Calculated properties

r2SCAN run on PdIr₂Rh₉ (space group P4/mmm) finished: permittivity at 633 nm (ε1) = -37, permittivity at 633 nm (ε2) = 34
r2SCAN run on Pt₈PdY₃ (space group R3m) finished: permittivity at 633 nm (ε1) = -0.79, permittivity at 633 nm (ε2) = 25
r2SCAN run on SnCu₄Sr₂Ge₃ (space group P-4m2) finished: permittivity at 633 nm (ε1) = -7.8, permittivity at 633 nm (ε2) = 8.1
r2SCAN run on Ag₃Sb (space group Pmmn) finished: permittivity at 633 nm (ε1) = 2.0, permittivity at 633 nm (ε2) = 28